First-principles data

When Cu_i–Si_Hf in monoclinic HfO2 in P2_1/c (ground-state structure at each charge state q) is calculated with HSE06 (remark: not checked against measurements), the trap level E_t − E_v (3+/2+) is 0.66 eV, the pressure coefficient of ε(+3/+2) − E_V is -16 meV/GPa and the pressure derivative of the (+3/+2) level depth below the conduction-band minimum is 17 meV/GPa.

When the gas-phase dissociative electron attachment e⁻ + RhCp(CO)(N2) → Rh(CO)(N2) + Cp⁻ is calculated with r2SCAN-D4//ωB97X-D3(BJ) (remark: not checked against measurements), the reaction threshold energy from thermochemistry at 0 K is 1.66 eV.

When an In atom (bonded to 5 O and 1 H; to 6 O without the defect; 1.80 Å from the defect) at an O vacancy holding two H (charge 0; as two H on metals; the missing O was bonded to 2 In, 1 Ga and 1 Zn; nearest metals In at 1.8 Å, Ga at 2.1 Å, Zn at 2.4 Å, In at 2.4 Å and In at 3.4 Å) in amorphous InGaZnO_x (In/Ga/Zn molar ratio 2/3/1) is calculated with LAK on r2SCAN geometries (remark: such values missed their lab check, which had only other elements; a learned potential made the glass), the ¹¹⁵In NMR quadrupolar coupling parameter C_Q is 195 MHz.

We ran transition-state theory on r2SCAN+rVV10 (no better than guessing on published processes) on the initial uptake of HfCl4 after the inhibitor pentanenitrile (100 Pa; a full layer wherever it stays) on bare Ru(0001) surface relative to amorphous HfO2 with 6.7 OH nm⁻² (precursor supplied at 10 Pa) (remark: this method missed its lab check on sticking probabilities; first steps on ideal surfaces, not a film's selectivity; one patch of a glass that a learned potential made; this approach missed its lab check on selectivity; uptake on HfO2 may be too high; uptake on Ru(0001) may be too high) and found that its log10[uptake rate on Ru(0001) / uptake rate on HfO2] at 150 °C is 0.0, its log10[uptake rate on Ru(0001) / uptake rate on HfO2] at 250 °C is 0.0 and its log10[uptake rate on Ru(0001) / uptake rate on HfO2] at 350 °C is 0.0.

When Hf_Si in low quartz (SiO2) is calculated with DD-RSH-CAM (remark: spin-orbit coupling matters here, and is left out; less sure for a partly filled d or f shell; the carriers may be the host's own; the host's gap may be too wide), the trap level E_t − E_v (0/2-) is 9.39 eV and the trap depth E_c − E_t (0/2-) is 1.54 eV.

We ran HSE06 on Y_Ga in β-Ga2O3 (at the 4i position with 6 O nearest neighbours, average bond length 2.00 Å, with elemental reservoirs) (remark: a hybrid suits this metal reservoir poorly; not checked against measurements) and found that its energy of defect formation with the Fermi level at the gap centre is -3.52 eV, its favored charge state for the Fermi level at the gap center is 0.00 e and its defect formation energy at the valence band maximum (q = 0) is -3.52 eV.

When solid Al(C11H24N3)3 (C11H24N3 has SMILES CCN(CC)C(=NC(C)C)[N-]C(C)C) (hypothetical C2/c molecular crystal with 2 formula units in the primitive cell, packing taken from the In analog) is calculated with rev-vdW-DF2, the average Al–N bond length is 2.036 Å, the shortest intermolecular hydrogen–hydrogen contact distance is 2.17 Å, the shortest intermolecular d(C···H) is 2.79 Å and the shortest intermolecular carbon–carbon contact distance is 3.68 Å.

When antipolar orthorhombic Pbca Hf0.5Zr0.5O2 with a calcium cation fraction of 3.12% and a compensating oxygen-vacancy concentration of 1.56% of O sites (in-plane lattice fixed to the polar phase's (111) plane at 0% biaxial strain, most stable orientation of this phase, one Zr16Hf15CaO63 special quasirandom structure) is calculated with r²SCAN (remark: not checked against measurements), the energy difference from the polar Pca2_1 film, E − E_film(Pca2_1) is -10.6 meV per formula unit.

When a zero-bias junction of w-Al0.67Sc0.33N(0001) with N-terminated TaN(111) on both sides (ferroelectric: 8 cation layers, single domain, ordering: zigzag minority-cation chains, electrodes: rock-salt TaN strained to the ferroelectric, interfaces: abrupt) is calculated with LDA on r2SCAN+rVV10 geometries (remark: the same calculation in r2SCAN+rVV10 missed its lab check; the electrode is strained by up to 5.4%; an electrode reconstructed; includes any change in the interface's bonding), the change in electron Schottky barrier height on polarization reversal (P away from minus toward the electrode) is 0.07 eV.

We ran LC-ωPBE-D3(BJ)/SMD//B3LYP-D4 on Si-H bond cleavage in Si(GeH3)(OH)2-H (SiGe cluster model) by aqueous OH⁻ (3 extra explicit H2O, [etchant] = 1 M, associative pathway) (remark: this method missed its lab check) and found that its free energy of the pre-reaction complex with respect to the isolated reactants at 25 °C is -4.0 kJ/mol, its Gibbs energy of activation Δ‡G for TS1 measured from the isolated reactants (formation of the Si-O bond, 25 °C) is 45.7 kJ/mol, its ΔG of the adduct intermediate with respect to the separate reactants at 25 °C is 17.2 kJ/mol, its G(TS2) − G(separated reactants) for the Si–H bond-breaking and H-transfer step at 25 °C is 44.0 kJ/mol and its relative free energy of the product complex (PC) at 25 °C, with the sum of the isolated reactants set to zero is -91.6 kJ/mol.

We ran RPBE on rescaled rev-vdW-DF2 geometries on one Mo-for-Si substitution 4.6 Å deep in NiSi2(111) with Si termination (optimized geometry has Mo off its nominal site) (remark: the same calculation in rev-vdW-DF2 missed its lab check on pure metals) and found that its formation energy of substitutional Mo on the Si site (referenced to the elemental solids) is 0.67 eV.

When a zero-bias junction of w-Al0.67Sc0.33N(0001) with Ti-terminated TiN(111) on both sides (8 cation planes thick, ordered alloy with zigzag chains of the rarer cation, rock-salt TiN strained to fit the film, single domain, with 1/3 N added for each outermost cation at its top interface, polarized away from the top interface) is calculated with r2SCAN+rVV10 (remark: not checked against measurements; the electrode is strained by up to 5.6%; an interface reacted; includes any change in the interface's reconstruction), the nitridation energy of the stoichiometric interface (relative to N2 at 0 K, uncorrected) is -1.30 eV per N added.

We ran harmonic transition-state theory on rev-vdW-DF2 on the elementary step CH3NCH2CHN(CH3)CH3* → CH3NCH2CHN(CH2)CH3* + H* at the Ni/Si-terminated (111) surface of NiSi (remark: this method missed its lab check on barriers) and found that its log10 k_f(200 °C) in s⁻¹ is 3.2, its log10 k_f(300 °C) in s⁻¹ is 5.1, its log10 k_f(400 °C) in s⁻¹ is 6.5 and its log10(k_rev/s⁻¹) at 300 °C, per site at unit coverages is 2.6.

When F on O's site in amorphous Ga-Zn oxide (Ga:Zn = 1:5) (at an O site originally bonded to Ga at 1.82 Å, Zn at 1.94 Å, Zn at 2.07 Å, Zn at 2.11 Å) is calculated with DD-PBE0 (remark: a learned potential made the glass; not checked against measurements; one site in one model), the V_O filling energy per ½F2 (charge 0 vacant, +1 occupied, ε_F at the CBM, negative if energy is released) is -3.47 eV and the V_O filling energy per ½F2 (charge +2 vacant, +1 occupied, ε_F at the CBM, negative if energy is released) is -5.21 eV.

We ran RPBE//r2SCAN+rVV10 on the reaction NH3(g) → NH2* + H* (dissociative adsorption) at the two atoms of one dimer (bare Si and bare Si) on 2×1-reconstructed clean Si(001) (lateral cell area of 2.36 nm²) (remark: not checked against measurements) and found that its adsorption energy before reaction (negative if bound) is -1.09 eV and its energy of reaction, from isolated reactants to product is -1.71 eV.

We ran rev-vdW-DF2 with HSE06 band edges on Se_N in Al1 N1 (atoms exchanged with reservoirs of the pure elements) (remark: not converged with the cell's size; not checked against measurements) and found that its energy of defect formation with the Fermi level at the gap centre is 4.11 eV and its favored charge state for the Fermi level at the gap center is 1 e.

We ran ωB97M-V//ωB97X-D3(BJ) on gaseous AlBr2(NCMe) (name: (acetonitrile)dibromoaluminium) (remark: not checked against measurements) and found that its electron affinity (adiabatic, anion in loosely held pieces) is 2.28 eV.

We ran rev-vdW-DF2 on Pd single atom + V_S(top) in free-standing 1H-NbS2 monolayer (relaxed adsorption configuration, approached from below) (remark: the same calculation in r2SCAN+rVV10 missed its lab check) and found that its z coordinate relative to the sheet's mid-plane is -2.14 Å.

We ran GGA-PBEsol on polar orthorhombic (Pca21) Hf0.5Zr0.5O2 with Ba on 3.12% of the cation sites and compensating vacancies on 1.56% of the O sites ((001) layer strained biaxially by +3%, random alloy modelled by a single Zr16Hf15BaO63 SQS, no domain walls, long axis as 1 and polarization direction as 3, fluorite taken as the nonpolar reference) (remark: not checked against measurements) and found that its stiffness matrix element C44 is 71 GPa, its stiffness matrix element C55 is 33 GPa and its stiffness matrix element C66 is 75 GPa.

When Na_Hf in Hf1 O4 Zr1 in P2_1 (ordered phase of the alloy) is calculated with DD-RSH-CAM, the trap level E_t − E_v (0/-) is 1.80 eV, the trap depth E_c − E_t (0/-) is 4.94 eV, the trap level E_t − E_v (-/3-) is 2.24 eV and the trap depth E_c − E_t (-/3-) is 4.51 eV.

We ran LAK on r2SCAN geometries on an In atom (bonded to 6 O; to 5 O without the defect; 2.76 Å from the defect) at interstitial H (charge -1; as a hydroxyl; nearest metals In at 2.8 Å, In at 2.8 Å, In at 2.9 Å, In at 3.0 Å and In at 3.1 Å) in amorphous InGaZnO_x (In/Ga/Zn molar ratio 2/1/1) (remark: such values missed their lab check, which had only other elements; a learned potential made the glass; it may ionize in a larger cell; metals trap two of the electrons, and in HSE06 such forms are almost never as stable as charge +1; includes a lasting rearrangement of the glass) and found that its ¹¹⁵In NMR quadrupolar coupling parameter C_Q is -319 MHz.

When AlBrI2_ad → AlI2_ad + Br_ad on Al-terminated γ-TiAl (110) is calculated with rev-vdW-DF2 (remark: this method puts whole depositions too far uphill), the reaction energy with each species adsorbed separately is 0.02 eV.

We ran RPBE on a 5-atom Cu cluster on the bare TiC(100) surface (no reaction with the surface) (remark: the same calculation in r2SCAN+rVV10 missed its lab check) and found that its energy of the heaped or upright form less the flat-lying form is -0.27 eV.

When In1 Ni2 Y2 in P4/mbm (after r2SCAN structural relaxation) is calculated with HSE06 + Boltzmann transport with a constant mean free path (remark: the same calculation in r2SCAN missed its lab check; a component's sign depends on the scattering that is assumed), the ordinary R_H (B ∥ a, B → 0, 295 K) is 1.62 ×10⁻¹⁰ m³/C, the normal Hall coefficient at 295 K in a weak magnetic field parallel to c (negative for n-type conduction) is 1.52 ×10⁻¹⁰ m³/C and the direction-averaged ordinary low-field Hall coefficient R_H at 295 K (negative for electrons) is 1.59 ×10⁻¹⁰ m³/C.